Computed values

Crystal & Space group & System & Theory & Remark & Maximum zone-center phonon frequency (no LO-TO splitting) [cm-1] \\
\hline
Pd-Pt-Ag compound PdPt5Ag2 & Immm, #71 & under uniaxial strain of -0.8% in the [001] direction & GGA-PBEsol & without LO-TO splitting & 222 \\
Cu2TiAs2 & P-3m1 & on the lattice of Cu2HfAs2 & MACE-MPA-0 (machine-learned potential) & without LO-TO splitting & 184 \\
Zn2SSe & I-42d, #122 & +1% (110) biaxial strain & GGA-PBEsol & without LO-TO splitting & 308 \\
cesium chloride CsCl2 & I4/mmm, #139 & under uniaxial strain of -1% in the [100] direction & r2SCAN meta-GGA & without LO-TO splitting & 340 \\
Mg-Sc-Cu compound MgScCu2 & Fm-3m, #225 & +1% (111) biaxial strain & HSE06 hybrid DFT & without LO-TO splitting & 267 \\
WFe3Si2 & P4/mmm & +1.5% uniaxial strain along [100], other dimensions held & HSE12 & without LO-TO splitting & 463 \\
NaYAs2O7 & C2, #5 & under uniaxial strain of +2% in the [100] direction & GGA-PBEsol & without LO-TO splitting & 887 \\
Cd2HgMgS4 & Pmm2 & - & HSE06 hybrid DFT & without LO-TO splitting & 339 \\
gadolinium bismuth oxide Gd2BiO2 & I4/mmm, #139 & +1% [001] uniaxial strain, lateral dimensions fixed & GGA-PBEsol & without LO-TO splitting & 504 \\
cesium lithium arsenide CsLi2As & R-3m, #166 & - & vdW-DF2 & without LO-TO splitting & 399 \\
half-Heusler TiPtGe & F-43m & +2% uniaxial strain along [001], other dimensions held & r2SCAN meta-GGA & without LO-TO splitting & 241 \\
barium lanthanum oxide Ba3La4O9 & R32, #155 & - & GGA-PBEsol & without LO-TO splitting & 588 \\
Ca-La-Au-Zn compound CaLaAuZn & F-43m, #216 & - & AM05 & without LO-TO splitting & 194 \\
Ag3SbO4 & P-43n, #218 & under uniaxial strain of -1% in the [110] direction & r2SCAN meta-GGA & without LO-TO splitting & 677 \\
barium platinum tin germanide BaPtSnGe2 & I4mm, #107 & - & MACE-MPA-0 (machine-learned potential) & without LO-TO splitting & 170 \\
AgAu2TeSe3I & Cm & -1.5% uniaxial strain along [001] & r2SCAN meta-GGA & without LO-TO splitting & 220 \\
B33 HfNi & Cmcm & - & GGA-PBEsol & without LO-TO splitting & 227 \\
KNaPH & P3m1, #156 & - & vdW-DF2 & without LO-TO splitting & 2112 \\
Zr-Pd-Cu-Al compound Zr3PdCu2Al3 & P-62m, #189 & - & MACE-MPA-0 (machine-learned potential) & without LO-TO splitting & 297 \\
HfNbCSn & P-6m2 & - & PET-MAD-S 1.6 (machine-learned potential) & without LO-TO splitting & 580 \\
SbScSe2Te & Cm, #8 & - & r2SCAN+D3(BJ) & without LO-TO splitting & 260 \\
GaAl4N5 & Imm2 & - & r2SCAN+D3(BJ)-ATM & without LO-TO splitting & 808 \\
YCrF6 & Fm-3m & - & GGA-PBEsol & without LO-TO splitting & 642 \\
aluminum selenide Al2Se5 & C2/m, #12 & under uniaxial strain of -3% in the [010] direction & HSE06+D3(BJ) & without LO-TO splitting & 476 \\